Calculated properties

Within rev-vdW-DF2 on r²SCAN+rVV10 geometries, the reaction Ta-N + H2 → Ta-H + H-N of one molecule with one Ta-N bond in amorphous phase of Ta₃N₅ (at one 2.18 Å bond picked as typical, with the attacked Ta bonded to 6 N, and the leaving N to 3 Ta at angles of 92° and 95° to the bond) (remark: barely checked against measurements; a learned potential made the glass; probably about 0.2 eV too low, to judge by coupled cluster on molecules; the search is unsure in glasses with a metal; includes the molecule's move from another atom, where it may react more easily; the attacked bond doesn't fully break) is found to have an E_act with respect to the molecule's most favorable state next to the bond of 0.52 eV.

Within DD-PBE0, an O vacancy filled by one H in amorphous In-Hf-Zn oxide, In:Hf:Zn atomic ratio 3:1:2 (mean over sites) (remark: a learned potential made the glass; not checked against measurements) is found to have a lowest single-hop barrier from metal-bound H to hydroxyl, charge state +1 of 1.40 eV and a lowest Em for one H jump from metal to metal, charge +1 of 1.20 eV.

Within r2SCAN meta-GGA, the recoil ejection of W from the surface of clean W(110) surface after addition of 7.1 F/nm² (kick along the outward normal to the W atom, which has 10 W-W and 2 W-F bonds to the surface and lies 1.55 Å below the highest atom, 0.85 nm² cell at 0 K) is found to have a mean length of the W-W bonds anchoring it to the surface, before the kick of 2.93 Å, a pre-kick mean W-F bond length to the surface of 2.25 Å, a net atomic charge from Bader analysis of the W atom about to be kicked of 0.35 e, a mean Bader charge ⟨q_F⟩ of its bonding partners before the recoil of -0.69 e and a mean Bader charge ⟨q_W⟩ of its bonding partners before the recoil of 0.19 e.

Within LAK on r²SCAN geometries, a Zn atom (bonded to 4 O at 1.90 to 2.03 Å) (the lower in coupling of 2 such) in amorphous Ga-Zn oxide (Ga:Zn = 1:5) (defect-free, quenched sample 4) (remark: such values missed their lab check; a learned potential made the glass; the sign means little, as η is near 1) is found to have a nuclear quadrupole coupling constant C_Q of ⁶⁷Zn of -22.1 MHz.

the aqueous conversion of [Zr(C2H3O3)(OH)(H2O)5]²⁺ (dodecahedral, singlet, ligand bound by 1 alcohol OH and 1 carboxyl O, protonated at coordinated alcohol O) to [Zr(C2H2O3)(H2O)6]²⁺ (square antiprismatic, singlet, ligand bound by 1 alcohol O and 1 carboxyl O) (balanced by liquid water; ligand, in any protonation state: glycolate) was studied in ωB97M-V/SMD//B3LYP-D4 with 12 explicit outer waters and a learned potential's vibrations (remark: not checked against measurements; unsure by about 10 kJ/mol), where its standard Gibbs free energy change at 25 °C equals 4.0 kJ mol⁻¹.

Within LAK with a full core hole on r²SCAN geometries, an O atom (neighbours Ga at 1.91 Å (which has 5 O), In at 2.07 Å (5 O), In at 2.17 Å (5 O); 2.17 Å from the defect) at an O vacancy (charge 0; the missing O was bonded to 3 In and 1 Ga; nearest metals In at 1.8 Å, In at 2.0 Å, Ga at 2.1 Å, In at 2.7 Å and Ga at 3.7 Å) in amorphous ternary oxide containing indium and gallium in a mole ratio of 3 to 1 (1 eV broadening, energy scale calibrated to ZnO's measured peak) (remark: not checked against measurements; a learned potential made the glass; it may ionize in a larger cell) is found to have an O K-edge XANES peak height (absolute cross section, peak 1 of 3) of 0.80 Mb, an absolute height of the 2nd of 3 peaks in the oxygen K-edge absorption spectrum of 0.76 Mb and an O K-edge XAS peak height (absolute cross section, 3rd of 3 peaks) of 0.69 Mb.

a single Ni adatom on Cu(110) was studied in transition-state theory on PBEsol with r²SCAN+rVV10's prefactor (remark: the same calculation in r2SCAN+rVV10 missed its lab check on barriers; the prefactor is assumed, and may be tenfold off), where its adatom-surface atom exchange rate per path at 25 °C equals 2.2e+06 s⁻¹, its adatom-surface atom exchange rate per path at 100 °C equals 3.7e+07 s⁻¹, its adatom-surface atom exchange rate per path at 250 °C equals 9.1e+08 s⁻¹ and its adatom-surface atom exchange rate per path at 400 °C equals 5.4e+09 s⁻¹.

Within HSE06 hybrid DFT, the Y_Hf–Ta_Hf center in m-HfO₂ (charge -1, spin 1/2, about C1 symmetry, nucleus: Hf with 7 O at 2.01 to 2.28 Å, 3.4 Å from the atom with the most spin) (remark: hardly checked against measurements for such a metal; the isotropic part lacks core polarization) is found to have a ¹⁷⁷Hf A-tensor eigenvalue of smallest magnitude of 3.64 MHz, an intermediate-magnitude principal value of the ¹⁷⁷Hf hyperfine tensor of 4.53 MHz and a ¹⁷⁷Hf HFC principal value Aii (greatest in magnitude) of 5.82 MHz.